Calculated properties

hexagonal TiNbNi₆ (space group P6₃/mmc, #194) | r²SCAN | density ρ 8.71 g cm⁻³ | ΔE vs. competing phases 47 meV per atom | atomization energy per atom 5.21 eV per atom | DOS at the Fermi level 0.43 per eV per atom